H at the coincidence interface of Ru(0001) with N-terminated WC-type TaN(0001), one solute atom per 1.01 nm², matched at 16:13 surface cells, rotated by 13.9°, TaN strained by 2.2% and 2.2% by r2SCAN (remark: not checked against measurements; an idealized interface, with no sites tried inside the TaN; the fracture surfaces are metastable) → free-surface segregation energy from an interstitial site in bulk Ru (negative if bound) (solute on the TaN fracture surface) -1.54 eV
boron segregated at the Ru(0001)∥Si-terminated 3C-SiC(111) coincidence interface, one impurity atom per 0.76 nm², near-coincidence match of 4:3 surface cells, in-plane rotation 30°, misfit accommodated by straining SiC 1.4% and 1.4% by r2SCAN (remark: not checked against measurements; an idealized interface, with no sites tried inside the SiC; a lower, rearranged form isn't counted) → free-surface segregation energy from an interstitial site in bulk Ru (negative if bound) (solute on the Ru fracture surface) -1.18 eV
O at the Σ7 (0001) twist boundary in hexagonal close-packed Ru, area per solute atom of 1.33 nm² by r2SCAN (remark: not checked against measurements) → free-surface segregation energy from an interstitial site in bulk Ru (negative if bound) (solute at its most stable site on either fracture surface) -4.28 eV
H segregant at the N-terminated Ru(0001)/TiN(111) coincidence interface, one impurity atom per 1.01 nm², near-coincidence match of 16:13 surface cells, in-plane rotation 13.9°, misfit accommodated by straining TiN 0.3% and 0.3% by r2SCAN (remark: not checked against measurements; an idealized interface, with no sites tried inside the TiN) → free-surface segregation energy from an interstitial site in bulk Ru (negative if bound) (solute on the Ru fracture surface) -0.95 eV
C at the coincidence interface between Ru(0001) and β-Si<sub>3</sub>N<sub>4</sub>(0001), one impurity atom per 1.58 nm², near-coincidence match of 25:3 surface cells, in-plane rotation 30°, misfit accommodated by straining Si<sub>3</sub>N<sub>4</sub> 2.6% and 2.6% by r2SCAN (remark: not checked against measurements; an idealized interface, with no sites tried inside the Si3N4; includes a transfer of charge that parted faces wouldn't have) → free-surface segregation energy from an interstitial site in bulk Ru (negative if bound) (solute on the Si3N4 fracture surface) -0.29 eV
N at the coincidence interface of Ru(0001) with N-terminated wurtzite AlN(000-1), one solute atom per 0.76 nm², matched at 4:3 surface cells, rotated by 30°, AlN strained by 0.5% and 0.5% by r2SCAN (remark: not checked against measurements; an idealized interface, with no sites tried inside the AlN; includes a transfer of charge that parted faces wouldn't have) → free-surface segregation energy from an interstitial site in bulk Ru (negative if bound) (solute on the AlN fracture surface) -1.84 eV